With DFT-PBEsol, we obtain for MnCuGa (P63/mmc) (+2.4% biaxial strain in the (11-20) plane) (remark: without LO-TO splitting) a top optical phonon of 265 cm⁻¹.
With PBEsol0, we obtain for Ge3N4 (P31c) (-1.2% uniaxial strain along [11-20]) a theoretical band gap of 4.6 eV.
With optB88-vdW, we obtain for trigonal HfPtSSe3 (P3m1) (+4.5% biaxial strain in the (0001) plane) (remark: without LO-TO splitting) a top optical phonon of 263 cm⁻¹.
With HSE06+D3, we obtain for rhombohedral F (fluorine) (R-3m) (at 6 GPa) a lowest optical phonon at the zone centre (negative if imaginary) of 23.26 cm⁻¹.